Calculated properties

Within r²SCAN+rVV10 with HSE06 band edges, a P2₁3 RhSi(110) contact to P4₂/mnm SnO₂(110), lattice match 4 (remark: this method failed a lab check: a barrier's change between two metals on one substrate) is found to have an n-type barrier height of -0.105 eV and a p-type barrier height of 2.96 eV.
Within r²SCAN with hybrid band edges, the GaN/Al₀.₅Ta₀.₅O₁.₂₂N₀.₅₂ interface (remark: a learned potential made the glass; this method failed a lab check: barrier for electrons) is found to have a conduction band step from the semiconductor to the insulator of 1.18 eV.
Within r²SCAN with hybrid band edges, the GaN/AlPO₄ interface (remark: a learned potential made the glass; this method failed a lab check: barrier for electrons) is found to have a conduction band step from the semiconductor to the insulator of 4.08 eV.
an Im-3m Fe(110) contact to P-1 Fe₃Al₂Si₃(001) was studied in r²SCAN+rVV10 with HSE06 band edges (remark: this method failed a lab check: a barrier's change between two metals on one substrate), where its n-type barrier height equals 0.816 eV and its p-type barrier height equals 0.188 eV.
Within r²SCAN+rVV10 with HSE06 band edges, TiSe₂/monolayer antimonene (remark: this method failed a lab check: a barrier's change between two contacts, against spectra) is found to have an n-type barrier height of 1.59 eV and a p-type barrier height of -0.120 eV.
Within r²SCAN+rVV10 with HSE06 band edges, a P6₃/mmc Co(0001) contact to P3₁21 AlPO₄(0001) (remark: this method failed a lab check: a barrier's change between two metals on one substrate) is found to have an n-type barrier height of 2.94 eV and a p-type barrier height of 4.91 eV.
Within r²SCAN+rVV10 with HSE06 band edges, a Fm-3m TiN(100) contact to F-43m BN(100), lattice match 2 (remark: this method failed a lab check: a barrier's change between two metals on one substrate) is found to have an n-type barrier height of 2.41 eV and a p-type barrier height of 3.38 eV.
W(110) on top of LaScO₃(100) was studied in r²SCAN+rVV10 with HSE06 band edges, where its n-type barrier height equals 1.58 eV.
Within r²SCAN+rVV10 with HSE06 band edges, P63/mmc Ru(10-10) on P21/c HfO2(10-1) (remark: this method failed a lab check: a barrier's change between two metals on one substrate) is found to have an n-type barrier height of 2.24 eV and a p-type barrier height of 3.42 eV.
Within r²SCAN+rVV10 with HSE06 band edges, Fm-3m Cu(100) on Pnma SrHfO3(010) (remark: this method failed a lab check: a barrier's change between two metals on one substrate) is found to have an n-type barrier height of 2.13 eV and a p-type barrier height of 3.61 eV.
monolayer PdSe2 on IrO2(110) was studied in r²SCAN+rVV10 with HSE06 band edges (remark: this method failed a lab check: a barrier's change between two contacts, against spectra), where its n-type barrier height equals 1.29 eV and its p-type barrier height equals 0.954 eV.
a P6₃/mmc C(0001) contact to I4/mmm SnF₄(001) was studied in r²SCAN+rVV10 with HSE06 band edges (remark: this method failed a lab check: a barrier's change between two metals on one substrate), where its n-type barrier height equals 0.0436 eV and its p-type barrier height equals 5.50 eV.